Within PBEsol, wurtzite CdO (-1% uniaxial deformation along [1-100]) is found to have an E(ε) − E(0) of 0.235 meV/atom and a uniaxial stress σ (positive in tension) of -0.434 GPa.

Cs4Sn3PbSb4 (space group P3m1) was studied in PBEsol (remark: doubtful), where its effective mass of electrons equals 0.19 m_0.

Within PBEsol, strontium hafnium lead oxide (Sr4HfPbO8) (space group P2/m, No. 10) (strained +6.75% in shear between [001] and [010]) is found to have a calculated E_g (direct) of 1.887 eV.

Within PBEsol, intermetallic Ba4Cu (space group Pm-3m, No. 221) (in the unit cell of Ba4Pt) (remark: without LO-TO splitting) is found to have a highest Γ-point phonon frequency of 126 1/cm.

La2Co4Ge3As (space group Amm2, No. 38) was studied in MACE-MPA-0 (machine-learned potential), where its lowest q = 0 optical phonon frequency ν_opt (minus sign if imaginary) equals 79.32 1/cm.

zinc indium titanium oxide (ZnIn2TiO6) (space group R3, No. 146) (uniaxially strained by -4.5% along [0001], zero transverse strain) was studied in SevenNet-l3i5 (machine-learned potential), where its E(ε) − E(0) equals 3.500 meV/atom and its uniaxial stress σ (positive in tension) equals -2.780 GPa.

Within PET-MAD-S 1.6 (machine-learned potential), francium lithium chloride (Fr2Li3Cl5) (space group C2/m, No. 12) is found to have a K_0 of 18 GPa.

Within SCAN, intermetallic MgYAl4 (space group P-3m1, No. 164) is found to have a cell volume per atom of 19.3 Å³/atom.

barium cadmium silver silicide (BaCd2AgSi) (space group I4mm, No. 107) was studied in WC, where its calculated electronic band gap equals 0.00 eV.

Within RPA@r²SCAN, SrSnSO6 (space group P312, No. 149) is found to have a formation enthalpy of -1.78 eV atom⁻¹.

Within OFR2, intermetallic LaNb2Ir2 (space group Fmmm, No. 69) is found to have a DOS near E_F (about ±0.4 eV) of 0.658 states/eV per atom.

Within PBEsol, tin selenide (SnSe2) (space group I-42d, No. 122) (remark: doubtful: it relaxed to a cell whose proportions differ from the given one's by over 8%) is found to have an ε(0) of 15.6. In experiments on SnSe2 (P-3m1), the static permittivity is 10 (along c, infrared reflectivity).

K2H6GeO6 (space group R-3, No. 148) was studied in PBEsol, where its formation enthalpy equals -1.43 eV atom⁻¹.

CuPt-ordered InAlP2 (space group R3m) (-3% biaxial strain in the (0001) plane, other dimensions held) was studied in GFN1-xTB (tight binding), where its lowest q = 0 optical phonon frequency ν_opt (minus sign if imaginary) equals 36.83 1/cm.

Within PBEsol+D3, bismuth aluminum fluoride (BiAlF6) (space group R-3, No. 148) (remark: doubtful: it relaxed to a cell whose proportions differ from the given one's by over 8%; without LO-TO splitting) is found to have a highest Γ-point phonon frequency of 568 1/cm.

Within PBEsol on HSE06 bands+SOC, gallium aluminum nitride (GaAl2N3) (space group Immm, No. 71) is found to have a directionally averaged electron mobility at 300 K of 502.6 cm²/(V s), a mean electron mobility in the plane of strain at 300 K of 431.4 cm²/(V s), a μ_e,⊥(300 K) along the strain-plane normal of 644.8 cm²/(V s), a directionally averaged hole mobility at 300 K of 128.0 cm²/(V s), an average hole mobility in the strained plane at 300 K of 159.5 cm²/(V s) and a hole drift mobility perpendicular to the plane of strain (T = 300 K) of 65.19 cm²/(V s).

Within r2SCAN, MgLa3Y2 (space group P4/mmm) (+1.5% uniaxial strain along [110]) (remark: doubtful: it relaxed to a cell whose proportions differ from the given one's by over 8%) is found to have a cell volume per atom of 34.5 Å³/atom.

lutetium sulfide (Lu2S) (space group P4/nmm, No. 129) was studied in LDA, where its DOS near E_F (about ±0.2 eV) equals 0.617 states/eV per atom.

niobium nickel germanide (NbNiGe) (space group P-62m, No. 189) was studied in PBEsol, where its lowest q = 0 optical phonon frequency ν_opt (minus sign if imaginary) equals 115.6 1/cm.

Within PBEsol, ordered Ta1.25Nb0.75Pt (space group I4mm, No. 107) is found to have a K_0 of 228 GPa.

intermetallic SrNiAgZn (space group R3m, No. 160) was studied in r2SCAN, where its formation enthalpy equals -0.14 eV atom⁻¹.

rubidium indium lanthanum sulfide (Rb2InLaS4) (space group P2/m, No. 10) was studied in r2SCAN (remark: without LO-TO splitting), where its highest Γ-point phonon frequency equals 276 1/cm.

Within PBEsol, ordered In0.4Al0.6N (space group R3m, No. 160) ((0001) biaxial strain, ε = +1%) (remark: doubtful) is found to have an average ε_∞ of 6.076 and an orientationally averaged refractive index in the long-wavelength limit of 2.465.

niobium ruthenium silicide (NbRu3Si2) (space group P4/mmm, No. 123) was studied in PBEsol, where its K_0 equals 269 GPa.

Within r2SCAN, magnesium zinc cadmium oxide (Mg4ZnCdO6) (space group C2/m, No. 12) (remark: without LO-TO splitting) is found to have a highest Γ-point phonon frequency of 627 1/cm.

Ga2PbBr6 (space group R3) (-3% biaxial strain in the (0001) plane) was studied in rVV10 (remark: without LO-TO splitting), where its highest Γ-point phonon frequency equals 292 1/cm.

LN-type ZnTiO3 ((0001) biaxial strain, ε = -3%) was studied in LDA, where its E(ε) − E(0) equals 23.57 meV/atom and its average of the two in-plane principal stresses (tension taken as positive) equals -12.54 GPa.

Within PBEsol, BaMgAg2V2O8 (space group P-3, No. 147) (remark: doubtful) is found to have a reciprocal of the direction-averaged inverse hole effective mass of 2.128 m_0.

intermetallic Sc2ZnAl3 (space group R-3m, No. 166) was studied in r2SCAN, where its DOS near E_F (about ±0.2 eV) equals 0.672 states/eV per atom, its polarization-averaged intraband plasma energy equals 4.488 eV, its c-axis Drude plasma frequency equals 4.723 eV, its mean ρ_0 × λ over crystal directions equals 11.78 10⁻¹⁶ Ω m², its basal-plane resistivity scaling figure of merit (ρ_0λ) equals 13.11 10⁻¹⁶ Ω m² and its product of resistivity and electron mean free path along the c direction equals 9.791 10⁻¹⁶ Ω m².

Within HSE06, CuGaSeTe (space group I212121, No. 24) is found to have a formation enthalpy of -0.51 eV atom⁻¹.

intermetallic WMoRuNi (space group Pmmm, No. 47) was studied in r2SCAN, where its electron-phonon coupling strength λ equals 0.507 and its electronic mean free path ℓ at 300 K equals 7.212 nm.

ordered Ga0.8Al0.2P0.2As0.8 (space group R3m, No. 160) was studied in r2SCAN, where its lowest q = 0 optical phonon frequency ν_opt (minus sign if imaginary) equals 48.52 1/cm.